Computed values

MgPt₂Ga₂ in No. 59 was studied in r²SCAN, where its bulk modulus equals 134 GPa.
Y4Ni3Zn in Pmm2 was studied in r²SCAN, where its elastic constant (C44) equals 31.7 GPa, its elastic constant (C55) equals 22.5 GPa and its elastic constant (C66) equals 32.4 GPa.
Within r²SCAN, In₃ZrS₆ in No. 11 is found to have a field gradient Vzz (Zr) of 5.43 ×10²¹ V/m², a field gradient's asymmetry (Zr) of 0.27, a quadrupole coupling size (Zr) of 23.1 MHz and a highest NQR line (Zr) of 6.84 MHz.
Y5Co2Ir in I4/mcm was studied in r²SCAN, where its net moment equals 0.0 μB/atom.
Within r²SCAN, Y₄AsS₃ in No. 139 is found to have a wavelength (dip in reflectance) of 500 nm and a reflectance (dip in reflectance) of 6 %.
Mg₁₄ZnAl in No. 123 was studied in r²SCAN, where its reflectance (450 nm) equals 90 %, its reflectance (550 nm) equals 91 %, its reflectance (633 nm) equals 90 % and its reflectance (650 nm) equals 90 %.
Within r²SCAN, Ti₄Co₈Ga₃Ge in No. 166 (remark: metallic, and in good metals electrons carry most of the heat) is found to have a bulk over shear modulus of 1.85, a longitudinal sound speed of 6.26 km/s, a transverse sound speed of 3.50 km/s, a mean sound speed of 3.90 km/s, a Debye temperature of 504 K and a minimum lattice thermal conductivity of 1.4 W/(m K).
Within r²SCAN, Ag₂FeGeSe₄ in No. 31 is found to have a quadrupole coupling size (Ge) of 4.35 MHz and a highest NQR line (Ge) of 0.687 MHz.
KCdAsBr₆ in No. 149 was studied in r2SCAN+rVV10, where its field gradient Vzz (As) equals 0.071 ×10²¹ V/m², its field gradient's asymmetry (As) equals 0.00, its quadrupole coupling size (As) equals 0.532 MHz, its highest NQR line (As) equals 0.266 MHz, its field gradient Vzz (Br) equals 25.0 ×10²¹ V/m² and its field gradient's asymmetry (Br) equals 0.91.
ThCr2Si2-type BaRh₂As₂ was studied in r²SCAN, where its states at the Fermi level per eV per atom of its element (Ba 5d) equals 0.68, its states at the Fermi level per eV per atom of its element (Rh 4d) equals 0.74, its states at the Fermi level per eV per atom of its element (As 4s) equals 0.037 and its states at the Fermi level per eV per atom of its element (As 4p) equals 0.41.
Within r2SCAN + SOC, Ba₂CaIn₂As₄ in No. 12 is found to have a r2SCAN gap with the coupling of 0.48 eV.
Within r²SCAN, La₂Pd₅Sn₃ in No. 72 is found to have a resistivity times mean free path along worst axis of 29.3 ×10⁻¹⁶ Ω m².